Simulation summary

| compound | space group | case | functional | remark | result |
|---|---|---|---|---|---|
| SnSeTe | #12 | (100)-oriented surface, 11.6-Å-thick slab | rMGGAC | doubtful: the cell's symmetry or starting geometry may have kept it from a lower structure | density of electronic states g(E) within roughly 0.2 eV on either side of the Fermi level 0.374 states/eV per atom |
| Sc2FeAl4Ge2 | I4/mmm | - | PBEsol | - | density of electronic states g(E) within roughly 0.2 eV on either side of the Fermi level 0.450 states/eV per atom |
| Mg2La3Au3Sn | Amm2 | (010) surface, 13.1 Å film | r2SCAN | - | density of electronic states g(E) within roughly 0.2 eV on either side of the Fermi level 0.762 states/eV per atom |
| AlIn2PAs2 | #164 | - | HSE06 | - | density of electronic states g(E) within roughly 0.2 eV on either side of the Fermi level 0.402 states/eV per atom |
| Sr4ZnIn | - | (110) film, about 8 Å thick, with Al for the outermost In | PBEsol | - | density of electronic states g(E) within roughly 0.2 eV on either side of the Fermi level 0.864 states/eV per atom |
| PdCo4Mn | #10 | (110)-oriented surface, 6.6-Å-thick slab | r2SCAN | - | density of electronic states g(E) within roughly 0.2 eV on either side of the Fermi level 0.678 states/eV per atom; degree of spin polarisation around E_F -57.08 %; largest on-site spin moment 4.132 Bohr magnetons |
| Ni6W7 | #166 | (10-11)-oriented surface, 4.1-Å-thick slab | vdW-DF3-opt1 | - | density of electronic states g(E) within roughly 0.2 eV on either side of the Fermi level 1.207 states/eV per atom |
| In2La4O | #139 | (100)-oriented surface, 9.8-Å-thick slab | PBEsol | - | density of electronic states g(E) within roughly 0.2 eV on either side of the Fermi level 0.979 states/eV per atom |
| Fe2PtNi | I-4m2 | (100) surface, 5.5 Å film | HSEsol | - | density of electronic states g(E) within roughly 0.2 eV on either side of the Fermi level 0.230 states/eV per atom; degree of spin polarisation around E_F 0.92 %; largest on-site spin moment 3.427 Bohr magnetons |
| GaRuMg | #107 | - | HSEsol+SOC | - | density of electronic states g(E) within roughly 0.2 eV on either side of the Fermi level 0.295 states/eV per atom; mean magnitude of the group velocity on the Fermi surface 6.542 10⁵ m/s |
| WTiP2 | #164 | (11-20)-oriented surface, 11.2-Å-thick slab | TM | - | density of electronic states g(E) within roughly 0.2 eV on either side of the Fermi level 0.674 states/eV per atom |
| Ag3Au2 | - | (0001)-oriented slab, ~12 Å thick ({111} of the parent cubic lattice), outermost Ag replaced by Pd | HSE06 | - | density of electronic states g(E) within roughly 0.2 eV on either side of the Fermi level 0.404 states/eV per atom |
| Hf2CSn | #160 | (11-20)-oriented surface, 4.9-Å-thick slab | PBEsol | - | density of electronic states g(E) within roughly 0.2 eV on either side of the Fermi level 0.731 states/eV per atom |
| InY3S | #63 | (100)-oriented surface, 7.8-Å-thick slab | PBEsol | - | density of electronic states g(E) within roughly 0.2 eV on either side of the Fermi level 0.844 states/eV per atom |
| Zn5Zr4Hf | #123 | (110)-oriented surface, 9.3-Å-thick slab | r2SCAN+SOC | - | density of electronic states g(E) within roughly 0.2 eV on either side of the Fermi level 0.745 states/eV per atom |
| NbAlC | P4/nmm | (110) surface, 4.4 Å film | HLE17 | doubtful | density of electronic states g(E) within roughly 0.2 eV on either side of the Fermi level 0.457 states/eV per atom |
| CaBa5 | #38 | (010)-oriented surface, 4.3-Å-thick slab | PBEsol | doubtful: the cells may differ in a second way, such as a distortion that only some of them made, so their differences needn't come from the stated change | density of electronic states g(E) within roughly 0.2 eV on either side of the Fermi level 2.081 states/eV per atom |
| ReWS4 | #8 | two-dimensional crystal, 2L | LDA | - | density of electronic states g(E) within roughly 0.2 eV on either side of the Fermi level 0.492 states/eV per atom |
| V2CoNi2Si4 | P3m1 | (11-20) surface, 5.6 Å film | r2SCAN | doubtful | density of electronic states g(E) within roughly 0.2 eV on either side of the Fermi level 0.446 states/eV per atom; degree of spin polarisation around E_F 11.66 %; largest on-site spin moment 2.179 Bohr magnetons |
| AgAu | #187 | (11-20)-oriented surface, 5.7-Å-thick slab | r2SCAN | - | density of electronic states g(E) within roughly 0.2 eV on either side of the Fermi level 0.345 states/eV per atom |
| BaIr2 | P4332 | (001) surface, 10.0 Å film | r2SCAN | - | density of electronic states g(E) within roughly 0.2 eV on either side of the Fermi level 0.614 states/eV per atom |
| BaScAs | P4/nmm | (101) surface, 7.9 Å film | BEEF-vdW | - | density of electronic states g(E) within roughly 0.2 eV on either side of the Fermi level 1.251 states/eV per atom |
| bcc Fe | Im-3m | (110) surface, 11.8 Å film | LDA | - | density of electronic states g(E) within roughly 0.2 eV on either side of the Fermi level 1.118 states/eV per atom; degree of spin polarisation around E_F 24.49 %; largest on-site spin moment 2.220 Bohr magnetons; magnetocrystalline anisotropy per atom (positive favours an easy axis over an easy plane) 0.066 meV/atom; E_MCA/A of the film (> 0 for easy axis) 1.179 mJ/m²; atomic orbital magnetic moment (most magnetic element) 0.044 Bohr magnetons |
| RuWV | #129 | - | MGGAC | - | density of electronic states g(E) within roughly 0.2 eV on either side of the Fermi level 0.604 states/eV per atom |